Calculated properties

MgZnO2 in R3m, substitutional Ag impurity at the Zn site (site 2 of 2), 1 in 8 by PBEsol+U+D3(BJ) => cell spin magnetic moment 0.998 μB, maximum atom-resolved spin moment 0.325 μB